compound & system & theory & remark & result \\
\hline
a-In–Ga–Zn–O with cation ratio In:Ga:Zn = 4:2:3 & O atom (bonded to 1 In, 1 Ga and 1 Zn; 3.68 Å from the defect) at an O vacancy holding two H (charge 0; as two H on metals; the missing O was bonded to 2 In and 2 Ga; nearest metals Ga at 1.7 Å, Ga at 2.2 Å, In at 2.4 Å, In at 2.4 Å and Zn at 3.6 Å) & r2SCAN meta-GGA & such values missed their lab check; a learned potential made the glass & ¹⁷O quadrupole coupling constant (C_Q) 5.56 MHz; EFG asymmetry parameter η 0.42 \\
amorphous InGaZnO4 & O atom (bonded to 1 Ga and 2 Zn; 3.96 Å from the defect) at an O vacancy holding one H (charge -1; as H on metal; the missing O was bonded to 1 In, 1 Ga and 2 Zn; nearest metals Ga at 2.0 Å, In at 2.1 Å, Zn at 2.3 Å, Zn at 2.4 Å and In at 3.6 Å) & HSE06 on r2SCAN geometries & such values missed their lab check; a learned potential made the glass; it may ionize in a larger cell; metals trap two of the electrons, and in HSE06 such forms are almost never as stable as charge +1 & ¹⁷O quadrupole coupling constant (C_Q) 5.63 MHz \\
amorphous In-Ga-O with In:Ga = 1:2 & O atom (bonded to 2 In and 2 Ga; 2.72 Å from the defect) at an O vacancy (charge +2; the missing O was bonded to 2 In and 2 Ga; nearest metals In at 2.1 Å, Ga at 2.4 Å, Ga at 2.5 Å, In at 2.5 Å and Ga at 3.6 Å) & HSE06 on r2SCAN geometries & such values missed their lab check; a learned potential made the glass & ¹⁷O quadrupole coupling constant (C_Q) 2.80 MHz \\
a-In–Ga–Zn–O with cation ratio In:Ga:Zn = 1:1:4 & O atom (bonded to 1 Ga and 2 Zn; 3.63 Å from the defect) at an O vacancy (charge +2; the missing O was bonded to 1 In and 3 Zn; nearest metals In at 2.0 Å, Zn at 2.4 Å, Zn at 2.4 Å, Zn at 2.5 Å and Zn at 3.1 Å) & r2SCAN meta-GGA & such values missed their lab check; a learned potential made the glass & ¹⁷O quadrupole coupling constant (C_Q) 4.74 MHz; EFG asymmetry parameter η 0.65 \\
a-In–Ga–Zn–O with cation ratio In:Ga:Zn = 1:1:2 & O atom (bonded to 2 In, 1 Ga and 2 Zn; 3.97 Å from the defect) at interstitial H (charge -1; as H on metal; nearest metals Ga at 1.6 Å, Ga at 2.4 Å, In at 2.4 Å, Zn at 2.5 Å and Zn at 3.2 Å) & LAK on r2SCAN geometries & such values missed their lab check; a learned potential made the glass; usually not the lowest form at this charge & ¹⁷O quadrupole coupling constant (C_Q) 2.11 MHz \\
a-In–Ga–Zn–O with cation ratio In:Ga:Zn = 2:1:1 & O atom (bonded to 1 In and 2 Ga; 3.60 Å from the defect) at interstitial H (charge +1; as a hydroxyl; nearest metals Ga at 2.5 Å, In at 2.6 Å, In at 2.6 Å, Zn at 2.8 Å and In at 2.9 Å) & r2SCAN meta-GGA & such values missed their lab check; a learned potential made the glass & ¹⁷O quadrupole coupling constant (C_Q) 5.00 MHz; EFG asymmetry parameter η 0.44 \\
a-In–Ga–Zn–O with cation ratio In:Ga:Zn = 2:1:2 & O atom (bonded to 2 In and 1 Ga at 1.90 to 2.11 Å), melt-quench model no. 2, without defects & HSE06 on r2SCAN geometries & such values missed their lab check; a learned potential made the glass & ¹⁷O quadrupole coupling constant (C_Q) 5.37 MHz \\
amorphous In-Zn-O with In:Zn = 1:2 & O atom (bonded to 4 Zn; 3.38 Å from the defect) at an O vacancy (charge 0; the missing O was bonded to 1 In and 3 Zn; nearest metals In at 1.3 Å, Zn at 1.7 Å, Zn at 2.4 Å, Zn at 2.6 Å and Zn at 3.5 Å) & LAK on r2SCAN geometries & such values missed their lab check; a learned potential made the glass & ¹⁷O quadrupole coupling constant (C_Q) 2.69 MHz \\